Calculated properties

Crystal	Symmetry	System	Functional	Result
Al2LaPd5	No. 139	(100)-oriented surface, 8.3 Å thick layer	r²SCAN	nearest-neighbor distance averaged over all atoms 2.603 Å; slab thickness between the outermost nuclei 6.602 Å; minimum distance between any two atoms 2.470 Å
Al4Cu2Ti3	No. 12	(010)-oriented surface, 6.4 Å thick layer	r²SCAN	nearest-neighbor distance averaged over all atoms 2.537 Å; slab thickness between the outermost nuclei 4.558 Å; minimum distance between any two atoms 2.373 Å
CeS6Y3	No. 11	(010)-oriented surface, 7.8 Å thick layer	GGA-PBEsol	nearest-neighbor distance averaged over all atoms 2.618 Å; slab thickness between the outermost nuclei 6.677 Å; minimum distance between any two atoms 2.519 Å
BrLiO2Po	No. 11	(010)-oriented surface, 6.1 Å thick layer	r²SCAN	nearest-neighbor distance averaged over all atoms 2.059 Å; slab thickness between the outermost nuclei 4.112 Å; minimum distance between any two atoms 1.864 Å
BaAl2Te4	P4/nbm	(101) surface, 5.2 Å film	HSE	nearest-neighbor distance averaged over all atoms 2.741 Å; slab thickness between the outermost nuclei 3.596 Å; minimum distance between any two atoms 2.585 Å
CaRhSn2	Cmcm	(001) surface, 7.5 Å film	r²SCAN	nearest-neighbor distance averaged over all atoms 2.713 Å; slab thickness between the outermost nuclei 6.545 Å; minimum distance between any two atoms 2.623 Å
ordered Hf0.8Zr0.2C	No. 139	(110)-oriented surface, 4.6 Å thick layer	r²SCAN	nearest-neighbor distance averaged over all atoms 2.202 Å; slab thickness between the outermost nuclei 2.245 Å; minimum distance between any two atoms 2.189 Å
Si2TaTi2	No. 127	(100)-oriented surface, 10.0 Å thick layer	r²SCAN	nearest-neighbor distance averaged over all atoms 2.507 Å; slab thickness between the outermost nuclei 8.674 Å; minimum distance between any two atoms 2.399 Å
CaLa5	No. 123	(110)-oriented surface, 7.7 Å thick layer	r²SCAN	nearest-neighbor distance averaged over all atoms 3.529 Å; slab thickness between the outermost nuclei 5.495 Å; minimum distance between any two atoms 3.437 Å
IrLaO6Sb	No. 149	(11-20)-oriented surface, 10.6 Å thick layer	r²SCAN	nearest-neighbor distance averaged over all atoms 1.993 Å; slab thickness between the outermost nuclei 9.710 Å; minimum distance between any two atoms 1.848 Å
NaRbSe	No. 129	(100)-oriented surface, 7.2 Å thick layer	HSE	nearest-neighbor distance averaged over all atoms 2.985 Å; slab thickness between the outermost nuclei 5.061 Å; minimum distance between any two atoms 2.737 Å
AlCo2Ir	-	(110) thin film, ca. 7 Å thick, outermost aluminum exchanged for silver	GGA-PBEsol	nearest-neighbor distance averaged over all atoms 2.490 Å; geometric thickness (center to center of the outermost atoms) 6.135 Å; nearest-neighbour distance from a substitution site to the rest of the slab 2.627 Å